{"compound": "CdZn4S5", "space_group": "R3m, No. 160", "system": "+2.4% (10-10) biaxial strain", "method": "PBEsol", "direction-averaged hole mass mh (harmonic mean) [m₀]": 0.502, "E(ε) − E(0) [meV/atom]": 8.522, "mean in-plane stress σ∥ (positive = tensile) [GPa]": 2.933}
{"compound": "Tl2SnPbI6", "space_group": "P4/m, No. 83", "method": "PBEsol", "direction-averaged hole mass mh (harmonic mean) [m₀]": 0.172}